First-principles data

[N12] Pb₅MgTeSe₃S₂ in No. 107 (remark: doubtful: it includes the strain energy of another functional's geometry): ΔH_mix relative to Pb₅MgSe₃S₃ (P4/mmm) and Pb₅MgTe₃Se₃ (P4/mmm) = 9.539 meV/atom